[PBEsol] tetragonal HoAu2 in #139 (remark: doubtful): formation enthalpy = -0.80 eV per atom
[r2SCAN] Rb2PBr5, (100) thin film, film thickness ~12 Å, plane indexed on the ordered lattice: calculated direct band gap = 2.575 eV
[PBEsol] Sn3GeSi6 in Cm: calculated highest occupied to lowest unoccupied eigenvalue gap = 0.000 eV
[r2SCAN] tetragonal TiNi9Si2 in #123, neutral Ti vacancy (VTi), 48-atom supercell: electronic density of states near the Fermi level (within about 0.4 eV) = 0.768 states/eV per atom
[PBE0] Ga2Al2B3P7 in Cm, neutral Ga-on-Al antisite (site 1 of 2), 42-atom cell: calculated largest gap near E_F = 2.071 eV, calculated highest occupied to lowest unoccupied eigenvalue gap = 2.071 eV
[DD-r2SCANH] orthorhombic ScNiAlO4 in #74, neutral Ni vacancy (VNi), 28-atom supercell (remark: not the ground state; doubtful: the k-mesh, or the interpolation on it, may be too coarse): calculated highest occupied to lowest unoccupied eigenvalue gap = 0.603 eV
[PET-OMAD-S (machine-learned potential)] tetragonal BaSr2Zn in #99 (remark: without LO-TO splitting): maximum zone-center phonon frequency (no LO-TO splitting) = 106 cm⁻¹
[r2SCAN+D3(BJ)+SOC] trigonal Hf3Zr2TiN6 in #164, B-on-N substitution (BN) (site 3 of 3), site fraction 1/24: electronic density of states near the Fermi level (within about 0.4 eV) = 0.314 states/eV per atom
[r2SCAN] rhombohedral MgY2SiO6 in #148, neutral Mg vacancy (VMg), 40 atoms per supercell, pure elements as reference: E_form = 8.89 eV
[r2SCAN+D3(BJ)] monoclinic Nb3WSe8 in #8: mean interlayer distance = 6.389 Å
[rev-vdW-DF2] cubic CoCuAl2 in #225, Li-on-Cu substitution (LiCu), site fraction 1/8 (remark: doubtful: it includes the strain energy of another functional's geometry): substitutional energy = 0.01 eV
[BEEF-vdW] monoclinic ZrNbNiP in #11, neutral antisite Ni on the Zr sublattice (NiZr), 32 atoms per supercell, pure elements as reference (remark: doubtful: it includes the strain energy of another functional's geometry): E_form = 2.33 eV
[HSE06] rhombohedral Hf2Te3 in #148: electronic density of states near the Fermi level (within about 0.2 eV) = 0.317 states/eV per atom
[r2SCAN+rVV10] cubic VRh3 in #221, Bi-on-Rh substitution (Bi_Rh), site fraction 1/24 (remark: doubtful: the average over energy may be far from the value at the Fermi level itself, and can even change the other way): electronic density of states near the Fermi level (within about 0.4 eV) = 0.748 states/eV per atom
[r2SCAN] tetragonal VMo5Ge2 in #115, neutral antisite Ge on the Mo sublattice (Ge_Mo) (next to 2 V), 32-atom supercell: electronic density of states near the Fermi level (within about 0.4 eV) = 0.537 states/eV per atom
[rev-vdW-DF2] monoclinic InSbSe in #8, Bi-on-Se substitution (BiSe) (site 2 of 2), site fraction 1/12: calculated largest gap near E_F = 0.777 eV, calculated highest occupied to lowest unoccupied eigenvalue gap = 0.000 eV